{"formula": "ZrTiSi2", "sg": "Pmmm", "case": "at 6 GPa", "xc": "DFT-PBEsol", "longest Zr–neighbour distance in the first coordination sphere [Å]": 2.859, "volume change [%]": -4.144}
{"formula": "Hf₂ZrNbO₈", "sg": "No. 25", "case": "+1.2% strain applied along the [001] axis", "xc": "DFT-PBEsol", "longest Zr–neighbour distance in the first coordination sphere [Å]": 2.067, "average transverse strain [%]": -0.134}
{"formula": "ordered Hf₀.₂₅Zr₀.₇₅O₂", "sg": "No. 38", "case": "(001) plane strained biaxially by -2%", "xc": "DFT-r2SCAN", "longest Zr–neighbour distance in the first coordination sphere [Å]": 2.057, "strain perpendicular to the (001) plane [%]": 0.958}
{"formula": "ordered Zr₀.₅Ti₀.₅O₂", "sg": "No. 65", "case": "+3% strain applied along the [001] axis", "xc": "DFT (LDA)", "longest Zr–neighbour distance in the first coordination sphere [Å]": 2.077, "average transverse strain [%]": -1.006}
{"formula": "HfZr₂N₃", "sg": "No. 11", "case": "+0.5% strain applied along the [100] axis", "xc": "DFT-PBE", "longest Zr–neighbour distance in the first coordination sphere [Å]": 2.325, "average transverse strain [%]": -0.131}
{"formula": "ZrNb₂TaSi₈", "sg": "No. 21", "case": "(001) plane strained biaxially by +1.2%", "xc": "DFT-r2SCAN", "longest Zr–neighbour distance in the first coordination sphere [Å]": 3.306, "strain perpendicular to the (001) plane [%]": -0.608}
{"formula": "ordered Hf₀.₇₅Zr₀.₂₅S₁.₂₅Se₀.₇₅", "sg": "No. 6", "case": "+3% strain applied along the [100] axis", "xc": "PBE+D3(BJ)", "longest Zr–neighbour distance in the first coordination sphere [Å]": 2.718, "average transverse strain [%]": -0.521}
{"formula": "SnPbZr2O6", "sg": "Pmm2", "xc": "DFT-PBE", "longest Zr–neighbour distance in the first coordination sphere [Å]": 2.391}